Simulation summary

Within r2SCAN+rVV10, a single Ru adatom on W(110) with Ag in a quarter of its top layer (remark: this method missed its lab check on metal adatoms; the added element's arrangement is assumed) is found to have an adsorption energy referenced to the isolated gas-phase atom (negative if bound) of -6.746 eV.
The reaction NH3 → NH2* + H* on Ru (0001), bare (cell footprint 1.01 nm², gas pressure set to 10 Pa) was studied in transition-state theory on r2SCAN+rVV10 (remark: this method missed its lab check on sticking probabilities; assumes that the H is carried off), where its base-10 logarithm of the per-site net rate in s⁻¹ at 150 °C, assuming no competing reactions equals -0.5, its base-10 logarithm of the per-site net rate in s⁻¹ at 250 °C, assuming no competing reactions equals 1.8, its base-10 logarithm of the per-site net rate in s⁻¹ at 350 °C, assuming no competing reactions equals 2.3 and its base-10 logarithm of the per-site net rate in s⁻¹ at 450 °C, assuming no competing reactions equals 2.2.
the •Si≡N3 defect near the interface of Si3N4 on polar-face Al0.25Ga0.75N (5.1 Å inside the a-Si3N4 layer, measured from interface 2 with the N-face (000-1) of Al0.25Ga0.75N) was studied in TASK (remark: one site in one model; shallow levels aren't counted), where its stable charge state q at EF = EV (Al0.25Ga0.75N) equals 1 e and its stable charge state at the CBM of Al0.25Ga0.75N equals -1 e.
Within ωB97M-V//ωB97X-D3(BJ), the gas-phase EI fragmentation pathway Nb(O)H3 + e⁻ → NbH3 + O⁺ + 2e⁻ (remark: not checked against measurements; a structure keeps a stray imaginary mode) is found to have a reaction threshold energy from thermochemistry at 0 K of 21.55 eV.
antiparallel bilayer HfS2 halfway between the AbC AcB and AbC BaC stackings (at 2 GPa vertical pressure, sites listed from the bottom up, capitals for anions) was studied in HSE06-D3(BJ) on r2SCAN+rVV10 geometries (remark: not checked against measurements; sensitive to the layer spacing, which this method didn't relax), where its energy (enthalpy) measured from the AbC AcB registry equals 29.34 meV per unit cell.
Within transition-state theory on r2SCAN+rVV10, the reaction Hf(NMe2)4 → Hf(NMe2)3* + NMe2* (Hf(NMe2)4 = tetrakis(dimethylamido)hafnium) at a full inhibitor layer of acetic acid (bound by AcOH → C2H3O* + O* + ½ H2; 3.9 per nm²) on Mo (110), bare (cell footprint 1.54 nm², gas pressure set to 10 Pa) (remark: not checked against measurements; an unconfirmed saddle; with estimated vibrations) is found to have an Arrhenius activation energy at 250 °C, relative to the adsorbed state of 0.50 eV, a log₁₀ of the Arrhenius prefactor for the surface reaction starting from the adsorbed state, in s⁻¹, at 250 °C of 9.0, a log10 k_fwd (k_fwd in s⁻¹, adsorbed reactant) at 250 °C of 4.2, a log10(k_rev/s⁻¹) at 250 °C of -0.2 and a log10(r_fwd / s⁻¹) per site at 250 °C, reverse reaction neglected of -2.9.
Within r2SCAN+rVV10, wurtzite GaN with 4.17% In on the cation sublattice (fully relaxed, single Ga46In2N48 SQS) (remark: not checked against measurements) is found to have a longitudinal acoustic velocity along c (open circuit) of 8.03 km s⁻¹.
V_O in amorphous In-Ga-Zn-O (In:Ga:Zn = 5:1:3 at. ratio) was studied in DD-PBE0 (remark: a learned potential made the glass; not checked against measurements), where its σ(Em) for long-range migration from the deepest site, over samples, q = +2 equals 0.20 eV.